First-principles data

According to r2SCAN, MoO₆Sr₂Ta in P4/mbm, tetragonal has a largest atomic moment of 1.14 μB, a magnetisation of 0.00 T, a size of the spin polarisation at Fermi level of 0.0 % and a lead of parallel spins over the best other order of -334 meV per magnetic atom.
According to HSE06+D3, BeCN₂ in R3m, rhombohedral has a theoretical least direct gap of 6.18 eV and a density of 2.31 g/cm³.
According to r2SCAN, beryllium oxide in Fm3̄m, cubic has a net moment of 0.0 μB/atom.
According to r2SCAN+rVV10, B₃NbS₂Ta₂ in P3m1, trigonal (ISPIN = 1) has a density of 8.53 g/cm³, a cohesive energy of 6.98 eV/atom and a states at Fermi level of 0.20 per eV per atom.